{"compound": "C2H6(ads) → 2 CH3(ads) on Al3Ta(110) with Al termination", "method": "r²SCAN+rVV10//rev-vdW-DF2", "remark": "not checked against measurements", "reaction energy E_rxn, non-interacting separate adsorbates [eV]": 0.23}
{"compound": "amorphous Si3N4, surface groups: 4.3 NH2/nm² + 4.3 NH/nm²", "system": "reaction N-H* + Hf(NEtMe)4 → N-Hf(NEtMe)3* + HNEtMe (Hf(NEtMe)4 = tetrakis(ethylmethylamido)hafnium), in-plane cell area 2.33 nm², pressure of the gas 10 Pa", "method": "transition-state theory on r²SCAN+rVV10", "remark": "this method missed its lab check on sticking probabilities; its edge-sharing tetrahedra may be unusually reactive; one patch of a glass that a learned potential made; the slab has a lower form", "Arrhenius activation energy of the surface reaction starting from the adsorbed state at 250 °C [eV]": 0.40, "log10 of the prefactor of the reaction from the adsorbed state in s⁻¹ at 250 °C": 12.5, "log10 of the forward rate constant from the adsorbed state (s⁻¹) at 250 °C": 8.6, "common logarithm of the rate coefficient for the reverse process (per second) at 250 °C": 9.3, "decadic logarithm of the reaction probability per incident molecule at 250 °C": -1.7}
{"compound": "reaction WOBr4⁺(g, rearranged) → WBr4(g) + O⁺(g)", "method": "ωB97M-V//ωB97X-D3(BJ)", "remark": "not checked against measurements", "dissociation energy (T = 0 K) [eV]": 10.02}
{"compound": "the aqueous equilibrium [MoO2(OH)2(H2O)] + H4SiO4 ⇌ [MoO2(H3SiO4)(OH)(H2O)2]", "system": "ligand, in any protonation state: silicate", "method": "ωB97M-V/SMD//B3LYP-D4 with 12 explicit outer waters plus a DLPNO-CCSD(T) correction found without them", "remark": "not checked against measurements, and ωB97M-V/SMD's mean absolute error on binding constants is 1.8 log units", "log_10 K (25 °C)": 5.2}
{"compound": "MoO(OH)Br2* → MoOBr2* + OH* on Si-terminated tetragonal MoSi2(112)", "method": "harmonic transition-state theory on rev-vdW-DF2", "remark": "this method missed its lab check on barriers; the surface itself rearranges", "base-10 logarithm of the forward reaction rate constant in s⁻¹ at 200 °C": 11.4, "base-10 logarithm of the forward reaction rate constant in s⁻¹ at 300 °C": 11.6, "base-10 logarithm of the forward reaction rate constant in s⁻¹ at 400 °C": 11.8, "log10 of the site-normalized backward rate constant in s⁻¹ at unit coverages, 300 °C": 5.0}
{"compound": "gaseous ZrC10H27N3Si, the monomer of Zr2(C6H15NSi)2(NMe2)4 (C6H15NSi has SMILES CC(C)(C)[Si](C)(C)[N-2])", "system": "from the crystal with space group P21/c, 2 formula units per primitive cell", "method": "rev-vdW-DF2", "dipole moment magnitude [D]": 3.60, "lowest harmonic vibrational wavenumber [cm^-1]": 23}
{"compound": "hydroxylated monoclinic HfO2(-111) surface (2.3 terminal OH/nm², 2.3 bridging OH/nm²)", "system": "F atom (bonded to C, and to Hf of the surface) of intact adsorbed hexafluoroacetylacetone (enol), coverage = 0.76/nm2", "method": "r²SCAN ΔSCF on r²SCAN+rVV10 geometries", "remark": "its lab check passed, but had no case like this; at best metastable, as a reacted form is lower; a bond of the surface opens", "EB(F 1s) (adsorbate-free surface E_vac = 0, calibrated to one experimental line) [eV]": 693.04}
{"compound": "amorphous oxide with a metal composition of In:Ga:Zn = 1:3:2", "system": "O atom (bonded to 1 In, 1 Ga and 1 Zn; 3.66 Å from the defect) at interstitial H (charge +1; as a hydroxyl; nearest metals Ga at 2.4 Å, In at 2.7 Å, In at 2.7 Å, Ga at 3.0 Å and Zn at 3.3 Å)", "method": "r2SCAN", "remark": "such values missed their lab check; a learned potential made the glass", "oxygen-17 quadrupolar coupling C_Q [MHz]": 5.19, "quadrupolar asymmetry": 0.62}
{"compound": "V_O in a-In-Ga-Zn-O (In:Ga:Zn = 1:1:4)", "system": "averaged across samples, EF at the CBM, relative to half the O2 energy", "method": "DD-PBE0", "remark": "a learned potential made the glass; not checked against measurements", "ΔEf(min) + ΔEm(long-range) for charge state +2 [eV]": 4.62}
{"compound": "Os2Al3", "space_group": "I4/mmm, no. 139", "system": "osmium interstitial", "method": "RPBE + transition-state theory with r²SCAN vibrations", "remark": "the same calculation in r2SCAN missed its lab check on diffusion in compounds; its lowest form is Os on Al's site plus Al interstitial; a lower path may exist; uses lower magnetic states in which it wasn't relaxed", "log10(D_defect,c / cm² s⁻¹) at 300 °C": -9.6}
{"compound": "gas-phase dissociative ionization e⁻ + SnF(dmamp) → Sn(dmamp)⁺ + F + 2 e⁻", "system": "dmamp: 1-dimethylamino-2-methyl-2-propoxo", "method": "r²SCAN-D4//ωB97X-D3(BJ)", "remark": "not checked against measurements", "thermochemical threshold at 0 K [eV]": 10.88}
{"compound": "gaseous ZrEtCl2", "system": "name: dichloro(ethyl)zirconium", "method": "ωB97X-D3(BJ)", "E_ZPE [eV]": 1.779}